Task: estimate the LDA result for Al$_2$B$_3$N$_3$As$_2$ (R3m).
Answer: DOS within ~0.2 eV of E$_F$ 0.125 states/eV per atom

As measured, unstrained FePd3 (Pm-3m) has an ordered moment of 2.86 μB (for Fe, ordered alloy, neutron diffraction).
Task: estimate the PBEsol+SOC result for L12 FePd$_3$ (uniaxial [110] strain of -2.4%, laterally clamped).
Answer: DOS within ~0.2 eV of E$_F$ 0.904 states/eV per atom, largest on-site spin moment 3.219 μ_B and magnitude of the largest atomic orbital magnetic moment 0.073 μ_B

Q: What does LDA give for cerium nitride (CeN) (Fm$\bar{3}$m) (biaxially strained by +0.5% in the (111) plane)?
A: The DOS within ~0.2 eV of E$_F$ is 1.423 states/eV per atom and the mean magnitude of the group velocity on the Fermi surface is 2.011 10⁵ m/s.

Measurements on NbC (Fm-3m) find a Young's modulus of 580 GPa. Measurements on NbC (cubic, Fm-3m) find a shear modulus of 200 GPa (293 K). Measurements on NbC (fcc, Fm-3m) find a Poisson's ratio of 0.21.
Task: estimate the HSE06 result for niobium monocarbide (NbC) (P$\bar{6}$m2).
Answer: DOS within ~0.2 eV of E$_F$ 0.653 states/eV per atom, mean magnitude of the group velocity on the Fermi surface 4.316 10⁵ m/s, Hill shear modulus 106.5 GPa, isotropic Young's modulus in the Voigt–Reuss–Hill (VRH) scheme 285.3 GPa, energy difference ΔE vs. the rock salt (B1) structure 480.6 meV per atom and ν$_{VRH}$ 0.339